With ωB97M-V/SMD//B3LYP-D4, we obtain for the aqueous cleavage of the Si-Cl bond of Si(SiH3)3-Cl (a cluster model of silicon after a halogen's etch) by H3PO4 (3 further explicit waters, etchant at 1 mol/L, associative path) (remark: this method missed its lab check; no saddle was found, so a constrained structure stands in for it) a G_rel(TS2) at 25 °C (Si–Cl bond rupture, isolated reactants = 0) of 69.9 kJ mol⁻¹. With rev-vdW-DF2, we obtain for HCHO(ads) on HfN(100) with Hf/N termination (remark: this method missed its lab check on binding energies; the program warned about an electronic state) a harmonic free energy of adsorption at 10 Pa and 200 °C of -1.10 eV, a harmonic free energy of adsorption at 10 Pa and 300 °C of -0.85 eV and a harmonic free energy of adsorption at 10 Pa and 400 °C of -0.59 eV. With ωB97M-V//ωB97X-D3(BJ), we obtain for gaseous Ru(OAc)2 (name: bis(acetato)ruthenium) a weight of Ru-centered 4d orbitals in the vertical-ionization hole orbital of 90 %, a weight of C-centered 2p orbitals in the vertical-ionization hole orbital of 6 % and a root-mean-square orbital radius r_rms of the electron removed by vertical ionization of 1.3 Å. With r²SCAN, we obtain for an O atom (bonded to 2 In and 1 Ga at 1.81 to 2.20 Å) in non-crystalline In-Ga oxide of metal composition In:Ga = 2:1 (quenched, defect-free, sample ID 2) (remark: such values missed their lab check; a learned potential made the glass) an oxygen-17 quadrupolar coupling C_Q of -3.86 MHz and a η (EFG) of 0.82. With PBE0-D3(BJ), we obtain for gaseous GeH2(AsH3) a dipole moment μ of 3.13 D, an orbital energy of the HOMO of -6.26 eV, a calculated HOMO-LUMO separation of 5.08 eV, a zero-point energy (ZPE) of 98.8 kJ mol⁻¹, a S° at T = 298 K of 315 J/(mol K) and a harmonic ν̃ of the most intense IR band of 1883 cm^-1. With harmonic transition-state theory on rev-vdW-DF2, we obtain for the surface reaction CH3Cl_ads → CH3_ads + Cl_ads on single-crystal Ir(111) (remark: this method missed its lab check on barriers; a stray imaginary mode, so a lower structure may lie near; the program warned about an electronic state) a log10 of the rate constant of the forward reaction in s⁻¹ at 200 °C of 2.1, a log10 of the rate constant of the forward reaction in s⁻¹ at 300 °C of 4.1, a log10 of the rate constant of the forward reaction in s⁻¹ at 400 °C of 5.5, a log10(k_rev/s⁻¹) at 300 °C, per site at unit coverages of -4.7 and a log10 of the reactive sticking probability at 300 °C of -6.6. Calculations on AlN(10-10) with one NH2 on each top Al and one H on each top N, with adsorbed SiH4 (adsorbed as the whole molecule, 1.08 per square nanometre) with r2SCAN+rVV10 yield an adsorption-induced deformation energy of the surface of 0.02 eV, an adsorbate preparation energy of 0.00 eV, an adsorbate-surface interaction energy relative to the deformed fragments of -0.28 eV, a nonlocal correlation contribution to the adsorption energy (dispersion) of -0.16 eV, a change in zero-point energy upon adsorption of 0.05 eV and a highest adsorbate harmonic frequency of 2237 cm^-1. Calculations on Al(iPr)3 adsorbed on α-cristobalite SiO2(101) with 4.9 single silanols per nm² (adsorbed as the whole molecule, 0.61 per square nanometre) with HSE06-D3//r2SCAN+rVV10 (remark: the same calculation in r2SCAN+rVV10 missed its lab check) yield an energy of adsorption, negative when adsorption is favorable of -1.47 eV. With rev-vdW-DF2, we obtain for H atom transfer from adsorbed CH3C(CH)OH to the Al-terminated RuAl(100) surface, leaving CH3C(CH)O* an O-H separation at the saddle point for the dissociating bond of 1.22 Å, a magnitude of the TS imaginary frequency with the slab atoms held fixed of 1164 cm^-1, a net adsorbate charge at the transition state from Bader analysis of -1.29 e and a zero-point energy correction to the forward activation energy of -0.16 eV. Calculations on the prereaction complex for the ligand exchange TaI5(g) + AlCl3(g) → TaClI4(g) + AlCl2I(g) (spin singlet) with ωB97X-D3(BJ) yield an Al-I bond distance (bond that forms during the reaction) of 2.67 Å and a Mayer bond order of the new Al–I bond made by the reaction of 0.61. Calculations on the gas-phase reaction Ge2H6 + HF → GeH2(GeH3)F + H2 with ωB97M-V//PBE0-D3(BJ) (remark: not checked against measurements; the barrier from the reactants' complex may be much higher) yield an enthalpy of activation at 298 K (one step, relative to separated reactants) of 154.8 kJ mol⁻¹, a ΔG^‡ at 298 K, 1 bar for one step, referenced to isolated reactants of 189 kJ mol⁻¹, a ΔG^‡ at 500 K, 1 bar for one step, referenced to isolated reactants of 213 kJ mol⁻¹ and a ΔG^‡ at 700 K, 1 bar for one step, referenced to isolated reactants of 238 kJ mol⁻¹. With LAK on r2SCAN geometries, we obtain for an O atom (bonded to 2 In and 2 Ga at 1.90 to 2.39 Å) in reduced-density amorphous InGaZnO4 (ρ = 5.53 g cm⁻³) (quenched, defect-free, sample ID 8) (remark: such values missed their lab check; a learned potential made the glass) an oxygen-17 quadrupolar coupling C_Q of 1.66 MHz. With r²SCAN, we obtain for an In atom (neighbours O at 2.05, 2.13, 2.15, 2.17, 2.23 and 2.63 Å; nearest metal Ga at 3.12 Å; 3.2 Å from the defect) at interstitial H (charge 0; as H on metal; nearest metals Zn at 1.8 Å, Ga at 2.2 Å, In at 3.2 Å, In at 3.3 Å and Ga at 3.3 Å) in amorphous In-Ga-Zn oxide (In:Ga:Zn = 1:2:1) (remark: a learned potential made the glass; the structure isn't a minimum in HSE06; this form is never the stable one in HSE06) an atomic s spin population ρs in the PAW sphere of -0.001 electrons, a p-orbital spin population in the atom's PAW sphere of -0.001 electrons and a nd↑ − nd↓ in the atom's PAW sphere of 0.000 electrons. With PBE0-D3(BJ)/SMD//B3LYP-D4, we obtain for the H3O⁺-assisted aqueous reaction of HF with the low-k SiOCH model cluster Si(CH3)3-OSiH3 that breaks the Si–O bond (adduct-free direct pathway, 1 M etchant as a preformed complex, 3 added explicit waters) (remark: this method missed its lab check) a ΔG‡(25 °C, largest rise from reactants or any earlier minimum) of 86.4 kJ mol⁻¹ and a per-bond log10 TST rate (rate in s⁻¹) for 1 M preassociated etchant at T = 25 °C of -2.4. Calculations on AgAuZn2 [Fm-3m] with r2SCAN + spin-orbit coupling (remark: not checked against measurements) yield a total Fermi surface area, summed over both spins of 35.2 Å⁻², an average Fermi velocity of 14.6 ×10⁵ m/s and an electronic density of states at the Fermi energy, N(EF) of 0.233 states/(eV atom). With HSE06 on r2SCAN geometries, we obtain for SiGe (F-43m) with Sb replacing 1.56% of the Si atoms (3.7×10²⁰ cm⁻³) (ordered alloy, neutral dopants in a periodic supercell, undoped r2SCAN lattice parameters, without SOC) (remark: not checked against measurements) a ratio of doped to pristine band group velocity at the Fermi level, with supercell folding corrected for of 1, a spectral weight of the unfolded band at the Fermi surface of 97 %, a proportion of the band's wavefunction weight on Sb sites at E = EF of 3.4 % and a contribution of the replaced host atom to the band at the Fermi surface before doping of 0.7 %.